Computed values

Within HSE, rhombohedral yttrium scandium indium nitride YScIn$_2$N$_4$ in R3m, no. 160 is found to have a computed band gap of 2.13 eV.
Within r2SCAN+D3(BJ), monoclinic tin hafnium bromide SnHfBr$_6$ in C2/m, no. 12 is found to have a computed band gap of 2.54 eV.
rhombohedral Sn$_2$SSe in R3m, no. 160 was studied in DFT-LDA, where its computed band gap equals 0.00 eV.
Within rSCAN, hexagonal Hf$_4$AlC$_2$Se in P$\bar{6}$m2, no. 187 (under biaxial strain of +1.5% in the (0001) plane) is found to have a computed band gap of 0.00 eV.
Within GGA-PBEsol, tetragonal intermetallic VAg$_5$Zn$_4$ in P4/mmm, no. 123 is found to have a computed band gap of 0.00 eV.
Within r²SCAN, tetragonal lead zinc technetium oxide Pb$_2$ZnTcO$_6$ in I4/m, no. 87 (remark: doubtful: a missing or small moment may come from starting with too little spin, or none) is found to have a computed band gap of 0.00 eV.
Within r2SCAN+rVV10, orthorhombic intermetallic Ta$_6$W$_5$Mo in Immm, no. 71 is found to have a computed band gap of 0.00 eV.
monoclinic Cu$_2$CdSiTe$_3$S in Pc, no. 7 was studied in r²SCAN, where its computed band gap equals 0.74 eV.
Within GW (G0W0 from r2SCAN), triclinic magnesium cadmium mercury telluride Mg$_4$CdHgTe$_6$ in P1, no. 1 is found to have a computed band gap of 2.70 eV.
cubic intermetallic Ba$_2$Au$_6$In in Fm$\bar{3}$m, no. 225 was studied in vdW-DF3-opt2, where its computed band gap equals 0.00 eV.
rhombohedral molybdenum tin selenide Mo$_{15}$Sn$_2$Se$_{19}$ in R$\bar{3}$c, no. 167 was studied in r2SCAN+rVV10, where its computed band gap equals 0.00 eV.
ZrS in P4/nmm (-1% uniaxial strain along [100]) was studied in HSE12s, where its computed band gap equals 0.00 eV. Experimentally, unstrained ZrS (NaCl type, Fm-3m) has a band gap of 0 eV (a metal, no gap).
Within rev-vdW-DF2, hexagonal indium aluminum sulfide InAl$_3$S$_4$ in P6$_3$mc, no. 186 is found to have a computed band gap of 1.32 eV.
rhombohedral Mn$_2$CrGeS$_6$ in R3, no. 146 (+1.5% uniaxial strain parallel to [0001]) was studied in HSE, where its computed band gap equals 0.00 eV.
Within HSE, orthorhombic intermetallic Ru$_2$In$_3$Pb in Pmma, no. 51 is found to have a computed band gap of 0.00 eV.
MgIn2Se4 in R-3m was studied in mBEEF, where its computed band gap equals 1.10 eV.
Within GGA-PBEsol, trigonal Ti$_9$Al$_3$C$_2$N in P$\bar{3}$m1, no. 164 is found to have a computed band gap of 0.00 eV.
β-O in R$\bar{3}$m, no. 166 (under biaxial strain of +2% in the (0001) plane, other dimensions fixed) was studied in DFT-LDA, where its computed band gap equals 1.21 eV.
In6NSb2PAs2 in Cm (-1.2% biaxial strain in the (001) plane) was studied in r²SCAN, where its computed band gap equals 0.00 eV.
tetragonal iron boride Fe$_3$B in I$\bar{4}$2m, no. 121 (under biaxial strain of -3.6% in the (100) plane, other dimensions fixed) was studied in MVS, where its computed band gap equals 0.00 eV.
tetragonal Ti$_2$CrCoPt$_2$Al$_2$ in P$\bar{4}$m2, no. 115 was studied in PBEsol+DMFT, where its computed band gap equals 0.00 eV.
Within DD-r2SCANH, triclinic C$_{14}$H$_{12}$O$_8$S$_4$ in P$\bar{1}$, no. 2 (4.5 GPa) is found to have a computed band gap of 2.20 eV.
tetragonal intermetallic MgMnCu$_4$Zn$_2$ in P4/mmm, no. 123 (under biaxial strain of -3% in the (100) plane) was studied in GGA-PBEsol, where its computed band gap equals 0.00 eV.
Within GGA-PBEsol, Ni5PdIn9 in P31m is found to have a computed band gap of 0.00 eV.
Within r²SCAN, Hg2ZnSb2 in P3m1 is found to have a computed band gap of 0.00 eV.
monoclinic zirconium sulfide ZrS$_3$ in P2$_1$/m, no. 11 (ε = -2.25% along [001], all other strain components zero) was studied in SCAN0, where its computed band gap equals 2.94 eV. Experiment gives unstrained ZrS3 (ZrSe3 type, P21/m) an optical gap of 2.2 eV (optical absorption).
monoclinic hafnium zirconium titanium telluride HfZrTiTe$_6$ in Cm, no. 8 (-1% uniaxial strain parallel to [010]) was studied in DFT-LDA, where its computed band gap equals 0.00 eV.
YBiO2Se in Cmcm (+2.4% biaxial strain in the (100) plane, other dimensions held) was studied in M06-SX, where its computed band gap equals 2.33 eV.
tetragonal gallium aluminum arsenide GaAlAs$_2$ in P$\bar{4}$m2, no. 115 (+1.8% [100]/[001] shear strain) was studied in HSE03, where its computed band gap equals 1.75 eV.
Within r2SCAN+D4, monoclinic C$_{10}$H$_{10}$Br$_6$IN$_2$P in C2/m, no. 12 (3 GPa) is found to have a computed band gap of 0.49 eV.
monoclinic sodium indium arsenide NaInAs in C2/m, no. 12 (under biaxial strain of +1% in the (001) plane, other dimensions fixed) was studied in GGA-PBEsol, where its computed band gap equals 0.00 eV.
Within DSH, monoclinic C$_6$H$_{18}$SSi$_2$ in C2/c, no. 15 (4 GPa) is found to have a computed band gap of 8.15 eV.